DFT results

compound & case & theory & remark & ⁶⁷Zn quadrupole coupling constant (C_Q) [MHz] \\
\hline
glassy InGaZnO$_4$ & Zn atom (bonded to 4 O; 3.47 Å from the defect) at an O vacancy holding one H (charge -1; as H on metal; the missing O was bonded to 1 In, 1 Ga and 2 Zn; nearest metals Ga at 2.0 Å, In at 2.1 Å, Zn at 2.3 Å, Zn at 2.4 Å and In at 3.6 Å) & HSE06 on r²SCAN geometries & such values missed their lab check; a learned potential made the glass; it may ionize in a larger cell; metals trap two of the electrons, and in HSE06 such forms are almost never as stable as charge +1 & -22.8 \\